Simulation summary

WFe2 (space group P63/mmc), no spin; r2SCAN meta-GGA; shear modulus of elasticity 148 GPa; modulus of elasticity in tension 386 GPa
K2W4O13 (space group Fmm2); the learned potential PET-MAD, at its own relaxed structure and not DFT's; V0 (MLIP-relaxed structure) 12.97 Å³/atom; MLIP formation energy (MLIP-relaxed structures) -2.305 eV per atom; ΔE_MLIP vs. competing phases (all phases MLIP-relaxed) 70 meV per atom
FeTc2O8 (space group C2/m, #12); r²SCAN+rVV10 (remark: the magnetic order is undecided); total magnetic moment per atom 0.4 Bohr magnetons per atom
RbBeCl3 (space group C2/m); r²SCAN+rVV10; theoretical density 2.67 g/cc; energy relative to competing phases -5 meV per atom; atomization energy per atom 3.75 eV per atom